Pd4AuIn [C2/m, no. 12], pressure: 9 GPa by DFT-r2SCAN -> theoretical energy band gap 0.00 eV
In2S2Te [Cc, no. 9] by DFT-HSE06 -> theoretical energy band gap 2.14 eV